1. Eu1 Tl3 in P6$_{3}$/mmc, no. 194: r²SCAN+rVV10 mass density 11.44 g/cm³, energy relative to competing phases 9 meV per atom, cohesive energy 2.72 eV per atom, N(E$_{F}$) 0.66 per eV per atom